Computed values

a-SiO<sub>2</sub> (4.1 OH/nm²), reaction [C2H3O2]* + MoOF4 → F* + [C2H3O2]MoOF3 at a full inhibitor layer of acetic acid (bound by AcOH + OH* → C2H3O2* + H2O; 3.4 per nm²), slab cell with a surface area of 1.45 nm² / ωB97M-V//r2SCAN+rVV10 (remark: not checked against measurements; from a constrained structure, not a true saddle; one patch of a glass that a learned potential made; the slab has a lower form) / transition-state energy referenced to the reactants at infinite separation -0.42 eV / activation energy from the adsorbed state 0.68 eV